Calculated properties

1. decomposition of surface-bound BBr2 to surface-bound BBr and bromine adatom on Mo(321): r²SCAN+rVV10//rev-vdW-DF2 (remark: the same calculation in rev-vdW-DF2 missed its lab check) transition-state energy relative to the adsorbed reactant 0.03 eV
2. the reaction NHNH* → NHN* + H* on Ru(10-11): rev-vdW-DF2 (remark: this method missed its lab check) transition-state energy relative to the adsorbed reactant 0.99 eV, E_a,app (from the gas-phase reactant) -2.42 eV